Calculated properties

crystal & space group & system & experiment & functional & remark & ΔE_f [eV atom⁻¹] \\
\hline
ZrTeSe4 & C2/m & sheet, 1 layer & - & TM & doubtful: it includes the strain energy of another functional's geometry & -0.65 \\
Mn-Ni compound MnNi₂ & I4₁/amd, no. 141 & - & - & r2SCAN+rVV10 & - & -0.21 \\
La₂IrNi₄Sb₃ (lanthanum iridium nickel antimonide) & P-4m2, no. 115 & - & - & vdW-DF-C09 & doubtful: it includes the strain energy of another functional's geometry & -0.50 \\
Ge6SnTe8 & R-3 & sheet, 1 layer & - & LDA & doubtful: it includes the strain energy of another functional's geometry & 0.10 \\
MgCd3Te3Se & R3m & - & - & SCAN & - & -0.67 \\
Zr-Ru-Li-Zn compound Zr₆Ru₂LiZn₃ & I4mm, no. 107 & - & - & r2SCAN+SOC & - & -0.35 \\
Li₄BaAs₂ (lithium barium arsenide) & R-3m, no. 166 & - & - & mBEEF & doubtful: it includes the strain energy of another functional's geometry & -0.98 \\
Ga₂Y₆Se₉S₃ & P1, no. 1 & - & - & MACE-MPA-0 (machine-learned potential) & - & -1.61 \\
Al₅AsP₃Sb & Cm, no. 8 & - & - & PBEsol & - & -0.42 \\
Fe-Co-Al compound FeCo₅Al₄ & P4/mmm, no. 123 & - & - & r2SCAN & - & -0.48 \\
Ti5Ru6Al & Immm & - & - & r2SCAN+SOC & doubtful: it includes the strain energy of another functional's geometry & -0.87 \\
Mg₃RuPd₂Ge₃ (magnesium ruthenium palladium germanide) & P-62m, no. 189 & - & - & SOGGA & - & -0.49 \\
KScTi2O6 & C2/c & - & - & r2SCAN & - & -3.20 \\
Mn-Au-Ag compound MnAuAg & I4mm, no. 107 & - & - & MS-PBEl & doubtful: it includes the strain energy of another functional's geometry & -0.17 \\
Y-Pt-In compound Y₃PtIn₅ & P-62m, no. 189 & - & - & LDA & doubtful: it includes the strain energy of another functional's geometry & -0.73 \\
NaAsS2 & C2/c & - & - & r2SCAN+rVV10 & doubtful: it includes the strain energy of another functional's geometry & -0.75 \\
IrRhPd & P-3m1 & - & - & HSE06 & doubtful: it includes the strain energy of another functional's geometry & 0.01 \\
W₃SeS₅ & Cm, no. 8 & - & - & LDA & doubtful: it includes the strain energy of another functional's geometry & -0.95 \\
Ag2SiSe3 & P21/c & - & - & PBEsol & - & -0.23 \\
Pd2Ag7 & P-31m & - & - & PET-OMat-S (machine-learned potential) & - & -0.05 \\
NbSeTe & R3m, no. 160 & free-standing 2D crystal, 1 layer & - & PET-OMAD-S (machine-learned potential) & doubtful: it includes the strain energy of another functional's geometry & -0.63 \\
Ta-Au compound Ta₃Au₂ & I4/mmm, no. 139 & - & - & HSE06 & doubtful: it includes the strain energy of another functional's geometry & -0.18 \\
Mg-Sc-Hf-Zr compound Mg₄Sc₆HfZr & I4/mmm, no. 139 & - & - & r2SCAN & - & -0.04 \\
scrutinyite (PbO₂) & - & - & formation enthalpy -63.2 kcal/mol (α, 298 K) & GAM & doubtful: it includes the strain energy of another functional's geometry & -0.65 \\
Zn₃HgSTe₃ & P3m1, no. 156 & - & - & r2SCAN & - & -0.49 \\
Sr3Au2Sn2 & C2/m & - & - & optPBE-vdW & doubtful: it includes the strain energy of another functional's geometry & -0.75 \\
Pd₂NiF₈ (palladium nickel fluoride) & C2/m, no. 12 & - & - & HSE06 & not the ground state; doubtful: it includes the strain energy of another functional's geometry & -1.53 \\
V4MoMn5 & P4/mmm & - & - & r2SCAN+rVV10 & doubtful: it includes the strain energy of another functional's geometry & -0.10 \\
Zr-Ti-Pd-In compound ZrTiPdIn & P4mm, no. 99 & - & - & PET-MAD-S 1.6 (machine-learned potential) & - & -0.40 \\
Fe5Si3 & Cmmm & - & Fe5Si3 (P63/mcm): formation enthalpy -245 kJ/mol, or -0.317 eV/atom (298 K) & LDA & - & -0.58 \\
AgCu6 & Immm & - & - & HSE06 & doubtful: it includes the strain energy of another functional's geometry & 0.05 \\
Sc₃AgRh₂Ge₃ (scandium silver rhodium germanide) & Amm2, no. 38 & - & - & PBEsol & - & -0.88 \\